Calculated properties

Q: What does PBEsol on HSE06 geometries give for an aluminum–vacancy defect pair (Al_Ga–V_Ga) in wurtzite GaN (charge 0, spin 3/2, about Cs symmetry, nucleus: Ga with 4 N at 1.92 to 1.96 Å, 1.92 Å from the atom with the most spin, mean of 2 alike, the lower in isotropic coupling's size of 2 such) (remark: the isotropic part lacks core polarization)?
A: The Fermi contact term for ⁶⁹Ga is -26.0 MHz and the Ga-69 dipolar hyperfine constant A_dip (A∥ = A_iso + 2A_dip) is -0.66 MHz.